the cesium lithium hafnium oxide Cs₂Li₂HfO₄ (C2/m, no. 12) was studied in DFT-HSE06, where its cell volume per atom equals 19.4 Å³/atom.